Simulation summary

| Compound | System | Method | Remark | Surface stress component parallel to the 5.61 Å lattice vector (positive = tensile) [N/m] | Surface stress τ transverse to the 5.61 Å unit-cell edge (τ > 0 tensile) [N/m] | Unsigned shear surface stress along the cell's 5.61 Å side [N/m] |
|---|---|---|---|---|---|---|
| substrate-free film with 7 layers of cations cut parallel to (010) from a theta-phase Al$_{2}$O$_{3}$ crystal (C2/m) | hkl relative to a 11.8 Å × 2.9 Å × 5.6 Å cell, unpassivated | r2SCAN+rVV10 | not checked against measurements | -0.37 | 3.41 | 0.58 |